Computed values

Task: estimate the DFT-HSE06 result for rhombohedral CdPtH<sub>6</sub> in #148.
Answer: formation energy 0.03 eV/atom

Q: What does DFT-r2SCAN give for delafossite YCuO<sub>2</sub> in #166?
A: The lowest optical phonon at the zone centre (negative if imaginary) is 125.7 cm⁻¹, the mean lattice thermal conductivity at 300 K is 22.85 W/(m K), the lattice thermal conductivity across the c axis at 300 K is 20.26 W/(m K), the lattice thermal conductivity along the c axis at 300 K is 28.01 W/(m K) and the mean lattice thermal conductivity at 300 K with a single isotope of each element is 23.29 W/(m K).

Task: estimate the DFT-HSE06 result for beta-tungsten monoboride (+1% axial strain in the [001] direction) (remark: without LO-TO splitting).
Answer: highest zone-center phonon frequency 646 cm-1

Task: estimate the DFT-PBEsol result for orthorhombic Cd<sub>2</sub>AlPN<sub>4</sub> in #31.
Answer: hole mass (harmonic mean over directions) 1.262 m_e, shear modulus (Hill average) 74.97 GPa, Young's modulus (Hill average) 196.1 GPa, Poisson's ratio (Hill average) 0.308 and longitudinal speed of sound in a polycrystal 6.782 km/s

Task: estimate the DFT-PBEsol result for MgZn6Se7 in R3m.
Answer: formation energy -0.74 eV/atom

Q: What does DFT-r2SCAN give for orthorhombic GaAl<sub>4</sub>PAs<sub>4</sub> in #44 (under 3 GPa)?
A: The volume is 21.6 Å³/atom.

Q: What does AM05 give for monoclinic Ca<sub>3</sub>HfZr<sub>2</sub>N<sub>6</sub> in #12 (remark: doubtful: it includes the strain energy of another functional's geometry)?
A: The energy of mixing from CaHfN2 and CaZrN2 in the R-3m structure is 0.894 meV/atom.

Task: estimate the DFT-HSE06 result for tetragonal bismuth oxyselenide in #139.
Answer: calculated smallest direct gap 2.124 eV